Simulation summary

formula & system & method & remark & harmonic normal-mode frequency [cm-1] \\
\hline
α-cristobalite SiO2(101) with 4.9 single silanols per nm² & band of the bend of OH bonded to Hf and Si (one mode per cell) at the reacting site after the step O-H* + Hf(NEt2)4 → O-Hf(NEt2)3* + HNEt2, 1.6 nm² cell & rev-vdW-DF2 & such values missed their lab check in r2SCAN+rVV10; the product may have lower forms & 892 \\